First-principles data

According to transition-state theory on r2SCAN+rVV10, the reaction Ni(CO)4 → Ni(CO)3* + CO (neutral ligand's displacement) on silanol-terminated SiO<sub>2</sub>(101) in the α-cristobalite structure, α<sub>OH</sub> = 4.9 OH/nm² (single silanols only) (1.63 nm² slab cell) (remark: not checked against measurements) has a log10[k(300 °C)/s⁻¹], starting from the adsorbed state of 2.7 and a log10[k(400 °C)/s⁻¹], starting from the adsorbed state of 4.4.

At the transition-state theory on HSE06-D3(BJ)//r2SCAN+rVV10 level, the etch step (*N)3Si(NH2) + HF(g) + NH3(g) → (*N)3SiF + NH3(g) + NH3(g) (HF replacing NH2, with NH3 as the proton's relay) on β-Si<sub>3</sub>N<sub>4</sub>(10-10) with 4.5 × 10¹⁴ NH<sub>2</sub>/cm² and 4.5 × 10¹⁴ NH/cm² (periodic slab with a lateral area of 1.32 nm²) (remark: r2SCAN+rVV10 missed its lab check on barriers) shows a log base 10 of the per-second reaction rate constant of the adsorbed species at 25 °C of -1.4, a log base 10 of the per-second reaction rate constant of the adsorbed species at 250 °C of 5.3 and a log base 10 of the per-second reaction rate constant of the adsorbed species at 600 °C of 9.0.

At the transition-state theory on HSE06-D3(BJ)//r2SCAN+rVV10 level, the reaction SiH3Cl(g) → SiH2Cl* + H* (dissociative adsorption) at facing atoms of two dimer rows (bare Si and bare Si) on bare (001) face of silicon in its (2×1) phase (periodic cell with a 2.36 nm² cross section) (remark: r2SCAN+rVV10 missed its lab check on barriers) shows a base-10 log of the elementary-step rate constant, in s⁻¹, from the adsorbed initial state at 400 °C of 10.7, a base-10 log of the elementary-step rate constant, in s⁻¹, from the adsorbed initial state at 600 °C of 10.8 and a base-10 log of the elementary-step rate constant, in s⁻¹, from the adsorbed initial state at 800 °C of 10.9.

According to transition-state theory on rev-vdW-DF2//r2SCAN+rVV10, the reaction PH3(g) → PH2* + H* (dissociative adsorption; PH2 goes to the Si atom and H to the Ge atom) at the two atoms of one dimer (bare Si and bare Ge) on clean Si<sub>0.5</sub>Ge<sub>0.5</sub>(001)-(2×1) surface, pseudomorphically strained to Si (−2.0% strain) (2.36 nm² slab cell) (remark: r2SCAN+rVV10 missed its lab check on barriers; one random arrangement of the alloy) has a log10[k(800 °C)/s⁻¹], starting from the adsorbed state of 8.6 and a log10[k(1000 °C)/s⁻¹], starting from the adsorbed state of 9.2.